Simulation summary

1. LuFeGe2 (Cmcm), -4.5% biaxial strain in the (001) plane: r2SCAN+rVV10 D(E) averaged from about 0.2 eV below to about 0.2 eV above E$_F$ 0.774 states/eV per atom, elastic strain energy 21.06 meV atom⁻¹, average in-plane stress (σ$_{xx}$ + σ$_{yy}$)/2 (tensile > 0) -5.162 GPa
2. CuNi$_6$Ge (P$\bar{6}$m2): DFT-LDA magnetic moment 0.14 μB per atom